Relaxed structures from a DFT study of interstitial O at the (101) twin boundary in MnP-type NiSi

They can include metastable forms and reference structures, such as a clean host or a free molecule. Learned potentials proposed many of the starting structures, and made any amorphous part.

A slab (112 Ni, 1 O and 112 Si atoms), relaxed in r2SCAN with the first 40 atoms held:
225
Lattice="6.6893 7.5588 0 -6.6893 7.5588 0 0 0 38.27" pbc="T T F"
Ni -0.835 4.032 16.086
Ni -0.835 11.591 16.086
Ni 2.51 3.987 16.232
Si -2.513 5.596 16.167
Si 0.843 5.596 16.166
Si 4.176 5.596 16.167
Ni 2.51 11.546 16.232
Si 0.843 13.155 16.166
Ni -5.717 7.916 16.297
Ni -2.641 7.917 16.297
Ni 0.972 7.916 16.297
Ni 4.048 7.916 16.297
Ni -2.233 2.606 17.647
Ni 0.563 2.605 17.648
Ni -2.233 10.165 17.647
Ni 0.563 10.163 17.648
Si -0.835 8.24 17.679
Si 5.854 8.24 17.679
Si -4.179 8.942 17.774
Si 2.51 8.942 17.774
Si -4.178 5.164 18.203
Si 2.511 5.164 18.203
Si -0.835 4.461 18.295
Ni -2.232 6.383 18.331
Ni 0.562 6.382 18.329
Ni 4.457 6.383 18.331
Si -0.835 12.02 18.295
Ni 0.562 13.941 18.329
Ni -2.638 4.144 19.686
Ni 0.971 4.143 19.681
Ni -2.638 11.704 19.686
Ni 0.971 11.702 19.681
Si 0.845 1.825 19.814
Ni -4.18 7.777 19.752
Ni 2.509 7.777 19.752
Si -2.514 9.383 19.81
Si 0.845 9.383 19.814
Si 4.175 9.383 19.81
Ni -0.833 7.823 19.89
Ni 5.856 7.823 19.89
O 4.579 6.584 5.995
Si 0.104 1.461 6.341
Ni -5.436 7.15 6.383
Si -0.62 13.357 6.362
Ni -0.842 3.475 6.502
Ni 2.584 3.714 6.462
Si -3.985 5.445 6.497
Si 3.001 6.019 6.548
Ni -2.634 7.25 6.548
Ni 4.535 8.905 6.492
Ni 2.641 10.783 6.491
Ni -0.774 11.061 6.463
Si -0.905 5.718 6.603
Ni 0.906 7.115 6.559
Si -4.093 8.987 6.89
Si -0.859 8.787 7.004
Si 2.445 8.598 7.239
Si 0.874 10.631 7.849
Si -2.468 10.77 7.835
Si 0.903 3.255 7.883
Si -2.44 3.079 7.96
Si 0.935 13.872 8.452
Si -2.545 6.246 8.554
Si 0.776 6.227 8.593
Ni -0.774 12.357 8.649
Ni 2.559 4.804 8.727
Ni -5.687 8.587 8.722
Ni -2.537 8.558 8.733
Ni 2.505 12.182 8.737
Ni -0.88 4.671 8.773
Si 4.201 6.322 8.809
Ni 0.734 8.487 8.806
Ni 4.126 8.52 8.945
Ni -4.162 6.918 10.14
Ni 5.972 6.957 10.112
Ni -2.476 10.804 10.137
Ni -2.516 3.179 10.229
Ni 0.879 3.237 10.171
Ni -0.886 6.893 10.162
Ni 2.421 6.927 10.2
Ni 0.794 10.758 10.16
Si -0.76 1.638 10.266
Si -4.143 9.201 10.306
Si -0.883 9.16 10.319
Si 2.446 9.187 10.327
Si -0.811 12.31 10.93
Si -0.843 4.69 11.013
Si 2.533 4.733 10.983
Si 2.491 12.26 10.978
Si -5.815 6.627 11.719
Si -2.523 6.612 11.729
Si 0.78 6.632 11.739
Si 4.209 6.681 11.667
Si 0.849 2.184 12.274
Si 0.81 9.729 12.283
Si 4.189 9.699 12.296
Si -2.5 9.77 12.275
Ni -4.161 8.174 12.444
Ni -0.867 8.157 12.499
Ni 2.487 8.152 12.454
Ni 5.886 8.158 12.475
Ni -2.479 12.024 12.525
Ni 0.827 11.986 12.547
Ni -2.528 4.405 12.554
Ni 0.856 4.431 12.554
Ni -0.832 2.782 13.847
Ni -4.172 10.394 13.85
Ni -0.838 10.354 13.852
Ni 2.502 10.373 13.852
Ni -5.847 6.647 13.979
Ni -2.513 6.639 13.986
Ni 0.82 6.644 13.993
Ni 4.196 6.652 13.96
Si -0.842 5.07 14.108
Si -0.833 12.646 14.119
Si -4.186 5.063 14.172
Si 2.521 5.087 14.166
Si -4.178 8.191 14.675
Si 2.509 8.176 14.676
Si -0.842 8.15 14.804
Si 5.859 8.145 14.793
Si 0.836 2.525 15.404
Si -2.506 10.084 15.407
Si 0.834 10.08 15.407
Si 4.183 10.079 15.402
Si -2.505 6.31 20.572
Si 0.833 6.307 20.57
Si 4.184 6.311 20.572
Si 0.834 13.866 20.57
Si -0.834 4.371 21.178
Si -0.834 11.93 21.178
Si 2.508 4.408 21.302
Si 2.508 11.966 21.302
Si -4.179 8.862 21.81
Si 2.51 8.862 21.81
Si -0.835 1.305 21.868
Si -0.835 8.864 21.868
Ni -2.504 2.868 22.01
Ni 0.832 2.87 22.005
Ni -2.504 10.427 22.009
Ni 0.832 10.428 22.004
Ni -4.183 6.612 22.123
Ni -0.834 6.576 22.129
Ni 2.506 6.612 22.124
Ni -0.833 14.135 22.128
Ni -5.845 8.216 23.443
Ni -2.512 8.214 23.439
Ni 0.844 8.216 23.443
Ni 4.177 8.214 23.438
Ni -0.828 4.375 23.49
Ni 2.505 4.375 23.531
Ni -0.828 11.934 23.489
Ni 2.505 11.934 23.531
Si -2.505 5.948 23.669
Si 4.184 5.948 23.668
Si 0.837 5.964 23.692
Si 0.837 13.523 23.692
Si -2.506 2.858 24.276
Si 0.835 2.859 24.274
Si -2.506 10.417 24.275
Si 0.834 10.418 24.274
Si -0.828 0.936 25.005
Si -4.185 8.501 25.011
Si -0.828 8.495 25.006
Si 2.504 8.5 25.01
Si -4.188 5.411 25.646
Si -0.829 5.402 25.633
Si 2.502 5.411 25.646
Si -0.829 12.961 25.632
Ni -0.836 3.148 25.838
Ni 2.509 3.151 25.844
Ni -5.855 6.985 25.839
Ni -2.507 6.991 25.758
Ni 0.834 6.985 25.839
Ni 4.182 6.991 25.758
Ni -0.836 10.707 25.838
Ni 2.509 10.71 25.843
Ni -2.505 4.737 27.178
Ni 4.185 4.737 27.178
Ni 0.837 4.79 27.214
Ni 0.837 12.349 27.214
Ni -4.193 8.469 27.277
Ni -0.82 8.469 27.276
Ni 2.496 8.468 27.276
Ni 5.869 8.468 27.275
Si 0.838 2.504 27.406
Si -2.507 10.053 27.444
Si 0.837 10.063 27.406
Si 4.182 10.052 27.442
Si -2.506 6.92 27.982
Si 4.183 6.92 27.981
Si -5.852 6.976 28.199
Si 0.838 6.976 28.2
Si -4.161 5.034 28.79
Si -0.852 5.034 28.791
Si 2.528 5.034 28.79
Si -0.852 12.592 28.791
Si -0.847 1.978 29.34
Si -4.171 9.535 29.348
Si -0.846 9.537 29.342
Si 2.52 9.535 29.346
Ni 0.837 3.5 29.449
Ni 0.838 11.059 29.449
Ni -2.508 3.538 29.617
Ni -2.508 11.097 29.618
Ni -3.929 7.227 29.694
Ni -1.084 7.228 29.694
Ni 2.761 7.227 29.693
Ni 5.605 7.228 29.694
Ni -0.412 5.066 30.996
Ni 2.09 5.068 30.994
Si -2.506 5.741 30.986
Si 4.184 5.742 30.987
Ni -0.412 12.625 30.995
Ni 2.09 12.627 30.994
Si -5.852 7.015 31.051
Si 0.838 7.015 31.051
Si -2.504 8.925 31.166
Si 4.186 8.923 31.165
Ni -0.338 1.402 31.415
Ni -4.667 8.952 31.427
Ni -0.339 8.959 31.418
Ni 2.021 8.954 31.425
Si 0.848 3.297 31.797
Si 0.843 10.856 31.797

A slab (112 Ni, 1 O and 112 Si atoms), relaxed in r2SCAN with the first 40 atoms held:
225
Lattice="6.6893 7.5588 0 -6.6893 7.5588 0 0 0 38.27" pbc="T T F"
Ni -0.835 4.032 16.086
Ni -0.835 11.591 16.086
Ni 2.51 3.987 16.232
Si -2.513 5.596 16.167
Si 0.843 5.596 16.166
Si 4.176 5.596 16.167
Ni 2.51 11.546 16.232
Si 0.843 13.155 16.166
Ni -5.717 7.916 16.297
Ni -2.641 7.917 16.297
Ni 0.972 7.916 16.297
Ni 4.048 7.916 16.297
Ni -2.233 2.606 17.647
Ni 0.563 2.605 17.648
Ni -2.233 10.165 17.647
Ni 0.563 10.163 17.648
Si -0.835 8.24 17.679
Si 5.854 8.24 17.679
Si -4.179 8.942 17.774
Si 2.51 8.942 17.774
Si -4.178 5.164 18.203
Si 2.511 5.164 18.203
Si -0.835 4.461 18.295
Ni -2.232 6.383 18.331
Ni 0.562 6.382 18.329
Ni 4.457 6.383 18.331
Si -0.835 12.02 18.295
Ni 0.562 13.941 18.329
Ni -2.638 4.144 19.686
Ni 0.971 4.143 19.681
Ni -2.638 11.704 19.686
Ni 0.971 11.702 19.681
Si 0.845 1.825 19.814
Ni -4.18 7.777 19.752
Ni 2.509 7.777 19.752
Si -2.514 9.383 19.81
Si 0.845 9.383 19.814
Si 4.175 9.383 19.81
Ni -0.833 7.823 19.89
Ni 5.856 7.823 19.89
Ni -0.836 3.482 6.493
Ni 2.509 3.48 6.497
Si -4.18 5.72 6.548
Si 2.511 5.721 6.549
Ni -5.849 7.279 6.548
Ni -2.512 7.279 6.549
Ni 0.841 7.279 6.548
Ni 4.18 7.279 6.549
Ni -0.835 11.04 6.493
Ni 2.509 11.038 6.496
Si -0.836 5.725 6.551
Si -0.835 13.282 6.55
Si -0.835 1.273 7.085
Si -4.181 8.832 7.094
Si -0.836 8.831 7.086
Si 2.51 8.832 7.094
Si -2.506 3.148 7.88
Si 0.835 3.147 7.88
Si -2.506 10.706 7.88
Si 0.836 10.705 7.88
Si -2.507 6.268 8.539
Si 0.837 6.268 8.538
Si 4.184 6.267 8.539
Si 0.837 13.826 8.539
Ni -0.835 4.716 8.748
Ni 2.51 4.717 8.748
Ni -0.834 12.274 8.749
Ni 2.509 12.275 8.748
Ni 0.831 0.974 8.788
Ni -2.503 8.533 8.788
Ni 0.832 8.533 8.788
Ni 4.187 8.533 8.788
Ni -4.18 6.922 10.15
Ni 2.51 6.922 10.15
Ni -2.508 3.211 10.178
Ni 0.836 3.211 10.178
Ni -0.835 6.919 10.156
Ni 5.854 6.919 10.156
Ni -2.508 10.769 10.178
Ni 0.836 10.769 10.178
Si -0.837 1.619 10.32
Si -4.181 9.183 10.303
Si -0.837 9.177 10.319
Si 2.509 9.183 10.303
Si -0.834 4.713 10.988
Si 2.511 4.719 10.983
Si -0.834 12.272 10.988
Si 2.511 12.278 10.983
Si -5.854 6.637 11.705
Si -2.505 6.638 11.705
Si 0.835 6.638 11.704
Si 4.184 6.638 11.705
Si 0.837 2.176 12.283
Si -2.505 9.734 12.283
Si 0.837 9.735 12.283
Si 4.184 9.734 12.283
Ni -4.179 8.157 12.445
Ni 2.51 8.157 12.446
Ni -0.834 8.156 12.488
Ni 5.856 8.156 12.488
Ni -2.512 4.43 12.551
Ni 0.845 4.431 12.551
Ni -2.512 11.989 12.551
Ni 0.845 11.99 12.551
Ni -0.836 2.787 13.849
Ni -0.835 10.346 13.848
Ni -4.181 10.383 13.854
Ni 2.509 10.383 13.854
Ni -5.858 6.643 13.975
Ni -2.504 6.643 13.975
Ni 0.832 6.643 13.975
Ni 4.186 6.643 13.975
Si -0.836 5.077 14.112
Si -0.836 12.636 14.112
Si -4.18 5.074 14.173
Si 2.51 5.074 14.173
Si -4.18 8.181 14.673
Si 2.51 8.181 14.673
Si -0.835 8.145 14.798
Si 5.854 8.145 14.798
Si 0.834 2.522 15.406
Si -2.506 10.081 15.405
Si 0.834 10.081 15.406
Si 4.183 10.081 15.405
Si -2.505 6.311 20.573
Si 0.837 6.308 20.569
Si 4.185 6.31 20.575
Si 0.83 13.867 20.569
Si -0.834 4.372 21.173
Si -0.835 11.932 21.185
Si 2.508 4.41 21.308
Si 2.509 11.966 21.3
Si -4.179 8.864 21.805
Si 2.511 8.861 21.812
Si -0.837 1.303 21.87
Si -0.837 8.867 21.863
Ni -2.503 2.867 22.009
Ni 0.833 2.87 22.003
Ni -2.504 10.432 22.01
Ni 0.831 10.43 22.004
Ni -4.187 6.613 22.119
Ni -0.83 6.578 22.125
Ni 2.507 6.611 22.125
Ni -0.834 14.134 22.131
Ni -5.843 8.216 23.432
Ni -2.513 8.223 23.436
Ni 0.841 8.217 23.432
Ni 4.178 8.208 23.447
Ni -0.832 4.368 23.479
Ni 2.507 4.377 23.544
Ni -0.832 11.936 23.504
Ni 2.509 11.925 23.524
Si -2.506 5.95 23.651
Si 0.836 5.96 23.695
Si 4.183 5.951 23.684
Si 0.837 13.517 23.695
Si -2.505 2.854 24.278
Si 0.825 2.857 24.269
Si -2.506 10.432 24.279
Si 0.843 10.416 24.27
Si -0.821 0.927 25.001
Si -4.183 8.508 24.993
Si -0.832 8.502 24.988
Si 2.496 8.493 25.005
Si -4.166 5.395 25.629
Si -0.85 5.386 25.613
Si 2.498 5.429 25.671
Ni -2.507 6.987 25.749
Si -0.828 12.981 25.66
Ni -0.834 3.129 25.847
Ni -5.824 6.986 25.813
Ni 0.804 6.988 25.814
Ni 4.181 6.998 25.787
Ni 2.483 3.161 25.864
Ni -0.813 10.717 25.858
Ni 2.507 10.691 25.852
Ni -2.504 4.733 27.183
Ni 0.782 4.754 27.188
Ni 4.182 4.83 27.219
Ni 0.889 12.313 27.188
Ni -0.796 0.92 27.263
Ni -4.169 8.471 27.257
Ni -0.848 8.473 27.256
Ni 2.472 8.481 27.264
Si -2.51 10.093 27.317
Si 0.871 2.482 27.453
Si 0.802 10.042 27.452
Si 4.182 10.049 27.463
Si -2.506 6.911 27.977
Si 4.183 7.061 28.035
Si -5.739 6.955 28.143
Si 0.725 6.958 28.142
Si -4.166 4.995 28.818
Si -0.849 4.999 28.821
Si 2.332 5.049 28.819
Si -0.66 12.605 28.817
O -2.513 10.142 29.143
Si -0.883 1.991 29.332
Si 2.555 9.552 29.336
Si -0.917 9.455 29.44
Ni 0.902 3.436 29.503
Si -4.106 9.453 29.454
Ni 0.766 10.991 29.506
Ni -2.506 3.574 29.62
Ni 2.466 7.292 29.572
Ni 5.9 7.292 29.572
Ni -3.91 7.163 29.707
Ni -1.101 7.166 29.706
Ni 4.183 5.621 29.82
Ni -0.412 4.964 31.016
Ni 2.097 12.522 31.013
Ni 2.106 5.1 31.126
Si -5.822 6.981 31.146
Si 0.809 6.987 31.149
Ni -0.425 12.652 31.126
Si -2.503 5.754 31.216
Si 4.186 7.832 31.215
Ni -0.378 1.422 31.366
Ni 2.071 8.979 31.374
Ni -4.61 8.879 31.489
Ni -0.385 8.9 31.47
Si -2.495 8.132 31.573
Si 1.005 3.271 31.821
Si 0.705 10.838 31.831
Si 4.186 5.565 32.031

A slab (112 Ni and 112 Si atoms), relaxed in r2SCAN with the first 40 atoms held:
224
Lattice="6.6893 7.5588 0 -6.6893 7.5588 0 0 0 38.27" pbc="T T F"
Ni -0.835 4.032 16.086
Ni -0.835 11.591 16.086
Ni 2.51 3.987 16.232
Si -2.513 5.596 16.167
Si 0.843 5.596 16.166
Si 4.176 5.596 16.167
Ni 2.51 11.546 16.232
Si 0.843 13.155 16.166
Ni -5.717 7.916 16.297
Ni -2.641 7.917 16.297
Ni 0.972 7.916 16.297
Ni 4.048 7.916 16.297
Ni -2.233 2.606 17.647
Ni 0.563 2.605 17.648
Ni -2.233 10.165 17.647
Ni 0.563 10.163 17.648
Si -0.835 8.24 17.679
Si 5.854 8.24 17.679
Si -4.179 8.942 17.774
Si 2.51 8.942 17.774
Si -4.178 5.164 18.203
Si 2.511 5.164 18.203
Si -0.835 4.461 18.295
Ni -2.232 6.383 18.331
Ni 0.562 6.382 18.329
Ni 4.457 6.383 18.331
Si -0.835 12.02 18.295
Ni 0.562 13.941 18.329
Ni -2.638 4.144 19.686
Ni 0.971 4.143 19.681
Ni -2.638 11.704 19.686
Ni 0.971 11.702 19.681
Si 0.845 1.825 19.814
Ni -4.18 7.777 19.752
Ni 2.509 7.777 19.752
Si -2.514 9.383 19.81
Si 0.845 9.383 19.814
Si 4.175 9.383 19.81
Ni -0.833 7.823 19.89
Ni 5.856 7.823 19.89
Ni -0.836 3.482 6.493
Ni 2.509 3.48 6.497
Si -4.18 5.72 6.548
Si 2.51 5.721 6.548
Ni -5.849 7.279 6.548
Ni -2.511 7.279 6.549
Ni 0.841 7.279 6.548
Ni 4.179 7.279 6.549
Ni -0.836 11.04 6.493
Ni 2.509 11.039 6.497
Si -0.836 5.725 6.55
Si -0.835 13.283 6.55
Si -0.835 1.273 7.085
Si -4.181 8.832 7.094
Si -0.836 8.831 7.086
Si 2.509 8.832 7.094
Si -2.506 3.148 7.88
Si 0.835 3.147 7.88
Si -2.506 10.706 7.88
Si 0.835 10.706 7.88
Si -2.506 6.267 8.539
Si 0.837 6.268 8.539
Si 4.183 6.268 8.539
Si 0.837 13.827 8.539
Ni -0.835 4.716 8.748
Ni 2.51 4.717 8.748
Ni -0.835 12.275 8.749
Ni 2.509 12.275 8.748
Ni 0.831 0.974 8.788
Ni -2.503 8.533 8.788
Ni 0.832 8.533 8.788
Ni 4.187 8.533 8.788
Ni -4.18 6.922 10.15
Ni 2.509 6.922 10.15
Ni -2.508 3.211 10.178
Ni 0.836 3.211 10.178
Ni -0.835 6.919 10.156
Ni 5.854 6.919 10.156
Ni -2.508 10.769 10.178
Ni 0.836 10.769 10.178
Si -0.837 1.619 10.32
Si -4.181 9.183 10.303
Si -0.837 9.177 10.32
Si 2.508 9.183 10.303
Si -0.834 4.713 10.988
Si 2.511 4.719 10.983
Si -0.834 12.272 10.988
Si 2.511 12.278 10.983
Si -5.854 6.637 11.704
Si -2.505 6.638 11.705
Si 0.835 6.637 11.704
Si 4.184 6.638 11.705
Si 0.837 2.176 12.283
Si -2.505 9.734 12.283
Si 0.837 9.735 12.283
Si 4.184 9.734 12.283
Ni -4.18 8.157 12.445
Ni 2.51 8.157 12.445
Ni -0.834 8.155 12.488
Ni 5.856 8.155 12.488
Ni -2.512 4.43 12.55
Ni 0.845 4.431 12.551
Ni -2.512 11.989 12.551
Ni 0.845 11.99 12.551
Ni -0.836 2.787 13.848
Ni -0.836 10.346 13.848
Ni -4.181 10.383 13.854
Ni 2.509 10.382 13.854
Ni -5.858 6.643 13.975
Ni -2.504 6.643 13.975
Ni 0.832 6.643 13.975
Ni 4.186 6.643 13.975
Si -0.836 5.077 14.112
Si -0.836 12.636 14.112
Si -4.179 5.074 14.173
Si 2.51 5.074 14.173
Si -4.18 8.181 14.673
Si 2.51 8.181 14.674
Si -0.835 8.145 14.798
Si 5.854 8.145 14.798
Si 0.834 2.522 15.406
Si -2.506 10.081 15.405
Si 0.834 10.081 15.406
Si 4.183 10.08 15.405
Si -2.505 6.312 20.572
Si 0.838 6.308 20.569
Si 4.185 6.309 20.575
Si 0.83 13.867 20.569
Si -0.833 4.374 21.172
Si -0.834 11.931 21.186
Si 2.509 4.407 21.309
Si 2.508 11.969 21.298
Si -4.181 8.866 21.805
Si 2.512 8.86 21.814
Si -0.837 1.302 21.871
Si -0.834 8.868 21.863
Ni -2.503 2.868 22.006
Ni 0.83 2.871 22.006
Ni -2.503 10.431 22.01
Ni 0.834 10.431 22.006
Ni -4.187 6.615 22.117
Ni -0.828 6.579 22.123
Ni 2.508 6.61 22.129
Ni -0.834 14.132 22.134
Ni -5.843 8.221 23.437
Ni -2.512 8.225 23.429
Ni 0.842 8.221 23.437
Ni 4.178 8.207 23.447
Ni -0.832 4.371 23.477
Ni 2.507 4.383 23.545
Ni -0.83 11.94 23.505
Ni 2.509 11.929 23.521
Si -2.506 5.951 23.645
Si 0.835 5.963 23.694
Si 4.185 5.952 23.689
Si 0.839 13.521 23.695
Si -2.505 2.854 24.271
Si 0.822 2.865 24.274
Si -2.506 10.433 24.279
Si 0.848 10.423 24.275
Si -4.179 8.518 24.992
Si -0.834 8.512 24.987
Si 2.502 8.495 25.01
Si 5.864 8.489 25.006
Si -4.17 5.4 25.626
Si -0.845 5.392 25.611
Si 2.498 5.427 25.681
Ni -2.506 6.996 25.729
Si -0.826 12.978 25.67
Ni -0.849 3.133 25.849
Ni 2.491 3.167 25.846
Ni -5.832 6.992 25.812
Ni 0.813 6.992 25.812
Ni 4.182 6.987 25.794
Ni -0.818 10.723 25.841
Ni 2.524 10.695 25.854
Ni -2.503 4.741 27.176
Ni 0.781 4.764 27.197
Ni -4.167 8.49 27.241
Ni -0.845 8.491 27.241
Ni 0.892 12.323 27.197
Ni 4.183 4.812 27.256
Ni 2.493 8.48 27.267
Ni 5.873 8.479 27.268
Si 0.841 2.49 27.44
Si 0.834 10.049 27.438
Si -2.507 10.125 27.409
Si 4.183 10.057 27.492
Si -2.505 6.921 27.939
Si 4.183 7.048 28.043
Si -5.749 6.987 28.142
Si 0.735 6.988 28.141
Si -4.16 5.025 28.818
Si -0.852 5.025 28.82
Si 2.353 5.022 28.826
Si -0.681 12.58 28.822
Si -3.93 9.594 29.329
Si -1.085 9.596 29.328
Si -0.864 1.99 29.368
Si 2.537 9.55 29.369
Ni 0.908 3.451 29.509
Ni 0.767 11.011 29.506
Ni -2.507 3.572 29.59
Ni -3.915 7.246 29.641
Ni -1.097 7.248 29.641
Ni 2.483 7.282 29.574
Ni 5.882 7.282 29.575
Ni 4.182 5.607 29.862
Ni -0.464 5.086 31.005
Ni 2.142 12.644 31.003
Ni 2.063 5.111 31.138
Si -5.776 7.059 31.106
Si 0.765 7.059 31.107
Ni -0.386 12.672 31.135
Si -2.506 5.983 31.203
Si 4.184 7.762 31.256
Si -2.504 8.483 31.334
Ni -4.696 9.093 31.297
Ni -0.312 9.094 31.293
Ni -0.443 1.375 31.414
Ni 2.123 8.933 31.417
Si 0.755 3.349 31.837
Si 0.924 10.909 31.835
Si 4.183 5.474 32.063
